Simulation summary

We ran PBEsol on sigma-9 (114)[1-10] symmetric tilt grain boundary in bcc Mo containing Mn (Γ = 1/0.84 atoms/nm²) (remark: only its sign in r2SCAN was checked against measurements) and found that its Rice-Wang change in the work of separation per solute atom (negative if embrittling) (solute at its most stable site on either fracture surface) is 0.46 eV. We ran r2SCAN on the 12 O atoms (those within 4 Å of the defect) at an O vacancy holding one H (charge +1; as H on metal; the missing O was bonded to 1 Ga and 2 Zn; nearest metals Ga at 1.9 Å, Zn at 2.1 Å, Zn at 2.2 Å, Zn at 3.0 Å and Ga at 3.0 Å) in amorphous InGaZnO4 of low density (5.24 g/cm³) (remark: not checked against measurements; a learned potential made the glass; includes a lasting rearrangement of the glass; without the cell's charged background, about 0.2 eV higher per unit of positive charge) and found that its mean initial-state O 1s binding-energy shift (relative to the same atoms without the defect) is 0.22 eV. When the aqueous reaction H3PO4 + Al(OH)2(OAl(OH)2(H2O))(H2O) → P(O)(OH)2(OAl(OH)2(H2O)) + Al(OH)3(H2O) (1 M in pure H2O, no dissociation, no explicit solvent waters) is calculated with DLPNO-CCSD(T)/CBS//B3LYP-D4 plus ωB97M-V/SMD solvation (remark: checked against only a few measurements), the Gibbs energy of reaction at 25 °C is -4.8 kJ/mol. When the Cu-F pair (Cu on Al's site and F off-centre on a vacant Al site) in Al (Fm-3m) (108-site supercell, 2.40 Å apart, on lattice sites 2.82 Å apart, sharing no host neighbours, F beside 2 Al) is calculated with r2SCAN, the change in the relaxation volume on pairing is 2.1 Å³, the largest displacement of a host atom is 0.10 Å, the Bader charge of Cu is -1.20 e, the shortest Cu-Al distance is 2.50 Å, the displacement of Cu off the lattice site is 0.45 Å and the Bader charge of F is -0.99 e. We ran optB88-vdW on rev-vdW-DF2 geometries on an ordered monolayer of the alcohol C12H26O (R-OH → RO* + ½ H2, R = dodecyl) on clean Ru(0001) (4.54 molecules/nm², 2 per cell) (remark: this kind of calculation missed its lab check; such changes were mostly too negative; noisy by about 0.05 eV) and found that its change in work function on coating is -2.03 eV. When the gas-phase reaction Cu(acac)(PF3) → Cu(acac) + PF3 (acac: acetylacetonato) is calculated with CCSD(T)//PBE0-D3(BJ), the bond dissociation enthalpy at 298 K is 137.4 kJ/mol. When an O vacancy with 2 N in place of 2 O beside it (charge 0; 1.1 Å into the amorphous InGaZn4O7 from the interface; nearest its centre are Zn at 1.2 Å, N at 1.6 Å and N at 1.9 Å) in a stack of a-HfO2 on a-InGaZn4O7 is calculated with PBEsol on HSE06 geometries (remark: atoms' shifts narrowly missed their lab check; one small model of the interface; includes a wider rearrangement of the stack), the initial-state O 1s binding-energy shift caused by the defect (one atom 4.7 Å from the defect's centre) is -0.30 eV. When the surface step Ta(CH3)3Cl2* + Al(CH3)2Cl* → Ta(CH3)3Cl* + Al(CH3)2Cl2* on the aluminum-terminated (110) face of Al3Ta is calculated with rev-vdW-DF2 (remark: this method missed its lab check; an adsorbed state has a lower form, perhaps behind a barrier; only an estimate, as no saddle converged; further bonds break past the saddle), the activation barrier from the separately adsorbed reactants is 1.05 eV. We ran transition-state theory on optB88-vdW//r2SCAN+rVV10 on tetrakis(dimethylamido)titanium adsorbed on a full inhibitor layer of aniline (bound by aniline + OH* → C6H6N* + H2O; 2.7 per nm²) on a-TiO2 (4.1 OH/nm²) (slab cell with a surface area of 1.46 nm²) (remark: not checked against measurements; it binds more strongly between the inhibitors; one patch of a glass that a learned potential made; rates may be too high at low temperature; with estimated vibrations) and found that its Arrhenius activation energy of molecular desorption (250 °C) is 1.42 eV, its log10 of the rate constant of molecular desorption in s⁻¹ (150 °C) is 1.9, its log10 of the rate constant of molecular desorption in s⁻¹ (250 °C) is 5.1 and its log10 of the rate constant of molecular desorption in s⁻¹ (350 °C) is 7.3. When an O atom (neighbours In at 2.13 Å (which has 7 O), In at 2.14 Å (5 O), In at 2.16 Å (6 O), In at 2.32 Å (6 O)) in a-InGaO (In:Ga = 3:1) (melt-quench model no. 1, without defects) is calculated with r2SCAN (remark: not checked against measurements; a learned potential made the glass), the initial-state O 1s binding-energy shift (relative to its element's mean in the defect-free film) is -0.19 eV. We ran r2SCAN+rVV10 on the etch step (*Ge)(*Si)(*SiCl)SiCl + Cl2(g) → (*Ge)(*Si)SiCl2 + *SiCl2 (Cl2 breaking the Si-Si dimer bond; Ge in place of one of the site's Si neighbours) on Si(100) 2×1 with both atoms of every dimer bearing one Cl (A = 1.18 nm² per surface cell) and found that its zero-point correction to the adsorption energy before reaction is 0.01 eV and its zero-point correction to the reaction energy (from the separated reactants to the product) is 0.05 eV. When magnesium- and fluorine-doped TiO2 of the α-PbO2 type (1 Mg in place of titanium and 2 F in place of oxygen in 8 formula units) (energetically preferred among sampled configurations, mechanically free, C2 structure) is calculated with r2SCAN+rVV10 (remark: not checked against measurements; the α-PbO2-type cell's phonons weren't tested), the shortest lattice constant is 4.534 Å, the middle lattice constant is 4.919 Å, the longest lattice constant is 5.518 Å, the volume per formula unit is 30.77 Å³ and the largest displacement from an ideal site is 0.13 Å. We ran LDA on Hf0.5Zr0.5O2 (polar orthorhombic Pca2₁) doped with La on 6.25% of the cation sublattice and charge-balanced by vacancies on 1.56% of O sites (biaxially strained (-3%) (111) film, one Hf15Zr15La2O63 special quasi-random supercell, monodomain state, direction 1 the long axis and direction 3 the polar axis, with P measured from fluorite) (remark: not checked against measurements) and found that its elastic constant C11 is 415 GPa, its elastic constant C22 is 388 GPa, its elastic constant C33 is 386 GPa, its elastic constant C23 is 140 GPa, its elastic constant C13 is 166 GPa and its elastic constant C12 is 187 GPa. When F on O's site next to interstitial N in monoclinic HfO2 (P21/c) (charge +1, spin 1/2, on the O site with 3 Hf at a mean 2.08 Å, about C1 symmetry, nucleus: Hf with 7 O at 2.07 to 2.29 Å and 1 N at 2.27 Å, 2.27 Å from the atom with the most spin) is calculated with PBEsol on HSE06 geometries (remark: this charge is never the stable one; the isotropic part lacks core polarization), the isotropic ¹⁷⁷Hf hyperfine coupling a is -10.4 MHz and the axial ¹⁷⁷Hf hyperfine coupling b (A∥ = a + 2b) is -0.26 MHz. When an O atom (bonded to 1 In and 3 Zn; 3.22 Å from the defect) at an O vacancy (charge +2; the missing O was bonded to 1 In and 3 Zn; nearest metals In at 1.6 Å, Zn at 2.5 Å, Zn at 2.5 Å, Zn at 2.7 Å and Ga at 3.0 Å) in a-InGaZnO (In:Ga:Zn = 1:1:4) is calculated with r2SCAN (remark: not checked against measurements; a learned potential made the glass; without the cell's charged background, about 0.2 eV higher per unit of positive charge; with the core hole its sign may differ), the initial-state O 1s binding-energy shift (relative to its element's mean in the defect-free film) is 0.12 eV and the initial-state O 1s binding-energy shift (relative to the same atom without the defect) is 0.07 eV. We ran r2SCAN-D4/SMD//B3LYP-D4 on Si(SiH3)2(OH)-SiH3 + HF + H3O⁺ (aqueous Si–Si cleavage, Si cluster model) (1 mol dm⁻³ preassociated etchant, 3 further water molecules treated explicitly, direct adduct-free route, not the lowest-lying one located) (remark: this method missed its lab check; a structure keeps a stray imaginary mode) and found that its Gibbs energy barrier at 25 °C (largest rise from the reactants or any minimum reached first) is 130.6 kJ/mol.